Calculations on a free-standing (001) film of 5 cation layers cut from tetragonal (P42/nmc) HfO2 (indexed on a 3.6 × 3.6 × 5.2 Å cell, bare) with r2SCAN on r2SCAN+rVV10 geometries (remark: not checked against measurements) yield an energy of the crystal that it was cut from relative to the bulk monoclinic (P21/c) phase of 147.5 meV per cation. With LDA on r2SCAN+rVV10 geometries, we obtain for a free-standing (111) slab of polar orthorhombic (Pca21) ZrO2 with 10 cation layers (polar axis ∥ c, adsorbate-free) (remark: not checked against measurements) an energy of the crystal that it was cut from relative to the bulk monoclinic (P21/c) phase of 40.1 meV per cation and a vacuum level at the polarization's positive face minus that at its negative face of -3.02 eV. Calculations on a free-standing (001) slab of polar orthorhombic (Pca21) Hf0.5Zr0.5O2 with 2 cation layers (polar axis along c, alternating Hf and Zr planes, 1 OH⁻ adsorbed on the positive surface and 1 H⁺ on the negative surface per 26 Å² cell) with PBEsol on r2SCAN+rVV10 geometries (remark: not checked against measurements) yield an energy of the crystal that it was cut from relative to the bulk monoclinic (P21/c) phase of 55.8 meV per cation.